First-principles data

DFT-HSE06 predicts that C20H16N2O8 in P-1 has a calculated E_gap of 2.67 eV.

DFT-r2SCAN gives KScW2O8 in C2/c a calculated E_gap of 3.65 eV.

DFT-HSE06 gives RbNpTaO6 in Imma a calculated E_gap of 3.43 eV.

DFT-HSE06 predicts that K3Ca2TcO6 in C2/m has a calculated E_gap of 1.77 eV.